Computed values

Calculations on In substituting for Cd in CsRbCd2Sb2 in P4mm (1 in 8) with DFT-r2SCAN yield a substitution energy E_sub of 0.06 eV.

Calculations on a 2D slab of MgGa2Te4 in R-3m (1 ML) with r2SCAN+rVV10 yield an electron affinity of 4.19 eV.

Calculations on a neutral Se vacancy (site 2 of 2) in a sheet of Zr3S2Se4 (27-atom cell) with rev-vdW-DF2 yield an E_vac − E_F of 5.16 eV.

Calculations on a neutral Nb-on-Zr antisite (site 2 of 2) in Hf2Zr5NbN8 in P2/m (32-atom cell) with DFT-PBEsol yield a D(E) averaged from about 0.4 eV below to about 0.4 eV above E_F of 0.334 states/eV per atom.

Calculations on neutral C at an interstitial site in Ag5Al4 in I4/mmm (27-atom host supercell, Al-rich regime) with r2SCAN+D3(BJ) yield an energy of formation of 1.89 eV.

Calculations on CaPdCd in Pnma with PET-OMat-S (machine-learned potential) yield a formation energy per atom of -0.60 eV per atom.

With SOGGA, we obtain for K replacing La in Mg2LaAg in F-43m (1/8 substitution) a substitution energy E_sub of 2.10 eV.

With HISS+SOC, we obtain for platinum monoboride in P-3m1 a D(E) averaged from about 0.2 eV below to about 0.2 eV above E_F of 0.061 states/eV per atom.

With HISS, we obtain for a film with its surfaces parallel to the (110) planes of Pt4Pd5Zn4 (approximately 14 Å thick, indexed in the ordered unit cell, with Au on the outermost Pt sites) a calculated energy band gap of 0.00 eV.

With DFT-r2SCAN, we obtain for a film with its surfaces parallel to the (100) planes of WPd3 (~9 Å slab cut parallel to {0001} of the hexagonal parent structure, with Pt occupying the outermost Pd sites) a calculated energy band gap of 0.00 eV.

With DFT-HSE06, we obtain for the LiMnF4(010) surface in P21/c (9.3 Å thick) an average nearest-neighbour interatomic distance of 1.848 Å, a slab thickness d between the centres of the outermost atoms of 9.065 Å and a smallest interatomic separation of 1.809 Å.

With HSEsol, we obtain for Fe replacing Al in Cu2Sb-type manganese aluminum germanide (1/8 substitution) a D(E) averaged from about 0.4 eV below to about 0.4 eV above E_F of 0.327 states/eV per atom, a spin polarization P close to the Fermi level of -30.77 %, a total spin magnetic moment of the cell of 29.07 μ_B and a maximum atom-resolved spin moment of 3.521 μ_B.

With DFT-HSE06, we obtain for a film with its surfaces parallel to the (001) planes of BaSnCuSe3 (with a thickness of about 9 Å, orientation given in the ordered crystal's own axes) a calculated energy band gap of 0.00 eV.

With HISS, we obtain for BaInAs in Pnma a D(E) averaged from about 0.4 eV below to about 0.4 eV above E_F of 0.136 states/eV per atom.

Calculations on a 2D slab of GaTeSiAs in P3m1 (4L) with HSE06+D3 (remark: doubtful) yield an ionization potential (IP) of 5.67 eV.

Calculations on the TiIrPdCu(110) surface in F-43m (8.5 Å thick) with HSE12s yield a D(E) averaged from about 0.2 eV below to about 0.2 eV above E_F of 0.353 states/eV per atom.